Computed values

Mo2 Nb1 Re1 S8 (space group Pmm2) was studied in r2SCAN+D3(BJ), where its lattice parameter along the a axis equals 3.235 Å, its b lattice parameter equals 11.95 Å and its unit-cell edge length c equals 5.563 Å. Within r2SCAN+D3(BJ), Bi1 S2 (space group C2/m) is found to have a lattice parameter along the a axis of 15.79 Å, a b lattice parameter of 4.021 Å and a unit-cell edge length c of 11.41 Å. Within r2SCAN meta-GGA, Zn substituting for Cd in YbCdGe (space group P31m) (1 in 9) is found to have a lattice parameter along the a axis of 7.235 Å, a unit-cell edge length c of 4.369 Å, a mean distance between the dopant and its 12 nearest neighbours of 3.101 Å and a volumetric strain based on volume per atom of -1.298 %. Within r2SCAN meta-GGA, an antimony-on-silicon substitution (site 1 of 5) in Co1 Ni4 Si10 (space group C2/m) (1/30 substitution) is found to have a lattice parameter along the a axis of 6.605 Å, a b lattice parameter of 3.810 Å, a unit-cell edge length c of 15.81 Å, a mean distance between the dopant and its 4 nearest neighbours of 2.448 Å and a volumetric strain based on volume per atom of 2.482 %. Within DFT (PBEsol), a strontium-on-uranium substitution (18-fold site) in B1 Co4 U1 (space group P6/mmm) (1/6 substitution) (remark: doubtful) is found to have a lattice parameter along the a axis of 4.839 Å, a unit-cell edge length c of 6.823 Å, a mean distance between the dopant and its 18 nearest neighbours of 2.873 Å and a volumetric strain based on volume per atom of 1.269 %. An iodine-on-selenium substitution (next to 2 Mg) in Ba1 Ca2 Mg1 Se4 (space group Cmcm) (12.5% I doping) was studied in r2SCAN meta-GGA, where its lattice parameter along the a axis equals 4.280 Å, its b lattice parameter equals 14.86 Å, its unit-cell edge length c equals 14.85 Å, its mean distance between the dopant and its 2 nearest neighbours equals 2.917 Å and its volumetric strain based on volume per atom equals 4.388 %. Within r2SCAN meta-GGA, a gallium-on-tin substitution (site 2 of 2) in Ca1 Pd12 Sn3 (space group P4/mmm) (1/6 substitution) is found to have a lattice parameter along the a axis of 4.026 Å, a unit-cell edge length c of 15.93 Å, a mean distance between the dopant and its 12 nearest neighbours of 2.777 Å and a volumetric strain based on volume per atom of -0.987 %. Within r2SCAN meta-GGA, SiSn (space group P1) is found to have a lattice parameter along the a axis of 4.229 Å, a b lattice parameter of 7.348 Å and a unit-cell edge length c of 7.394 Å. Within HSE06 hybrid DFT, Bi1 Br1 Ca1 S2 (space group C2/m) is found to have a lattice parameter along the a axis of 13.49 Å, a b lattice parameter of 4.058 Å, a unit-cell edge length c of 10.17 Å, a volumetric mass density of 4.689 g/cm3, a mean nearest-neighbour distance of 2.705 Å and a lattice angle β of the conventional cell of 90.64 degrees. Within r2SCAN meta-GGA, an arsenic-on-carbon substitution (site 1 of 4) in ordered Sn0.25Si1.25Ge0.5C (space group Pmm2) (1/16 substitution) is found to have a lattice parameter along the a axis of 3.461 Å, a b lattice parameter of 3.455 Å, a unit-cell edge length c of 14.78 Å, a mean distance between the dopant and its 4 nearest neighbours of 2.344 Å and a volumetric strain based on volume per atom of 3.025 %. An yttrium-on-barium substitution in Ba1 Si1 Sr1 (space group Pnma) (1/8 substitution) was studied in r2SCAN meta-GGA, where its lattice parameter along the a axis equals 8.338 Å, its b lattice parameter equals 5.180 Å, its unit-cell edge length c equals 9.786 Å, its mean nearest-neighbor distance dNN of the dopant site equals 2.966 Å and its volumetric strain based on volume per atom equals -2.611 %. ordered Ge0.75Si0.25 (space group Pmm2) was studied in r2SCAN meta-GGA, where its lattice parameter along the a axis equals 3.950 Å, its b lattice parameter equals 6.526 Å and its unit-cell edge length c equals 6.841 Å. Pd3Cu (space group P63/mmc) was studied in r2SCAN meta-GGA, where its lattice parameter along the a axis equals 5.403 Å, its unit-cell edge length c equals 4.482 Å, its volumetric mass density equals 11.22 g/cm3, its mean nearest-neighbour distance equals 2.681 Å and its minimum interatomic distance equals 2.674 Å. Within r2SCAN+D3(BJ), a niobium-on-titanium substitution in Se2 Ti1 (space group C2/m) (1/12 substitution) is found to have a lattice parameter along the a axis of 6.112 Å, a b lattice parameter of 3.528 Å, a unit-cell edge length c of 6.566 Å, a mean distance between the dopant and its 6 nearest neighbours of 2.581 Å and a volumetric strain based on volume per atom of -0.119 %. Within r2SCAN meta-GGA, a vanadium-on-ruthenium substitution in Ca6 O8 Ru1 (space group Fm-3m) (1/4 substitution) is found to have a lattice parameter along the a axis of 9.418 Å, a mean distance between the dopant and its 6 nearest neighbours of 1.964 Å and a volumetric strain based on volume per atom of -0.220 %. SnGe2SSe2 (space group P3m1) was studied in r2SCAN meta-GGA, where its lattice parameter along the a axis equals 3.951 Å and its unit-cell edge length c equals 21.56 Å.